First-principles data

Within r2SCAN+rVV10, a surface Si atom (bonded to 3 N and H; 0.4 Å below the adsorbate-free surface's top heavy atom; one of 2 alike) beside reacted B2H6 (split into B2H5 (on N and Si) and H (on Si)) on beta-Si3N4 (0001) (clean surface) (coverage 0.67 per nm²) (remark: the surface is metastable, as it has a lower form; other products may be lower) is found to have a shortest bond length Si-N of 1.61 Å, a longest bond length Si-N of 1.77 Å and a bond length Si-H of 1.67 Å.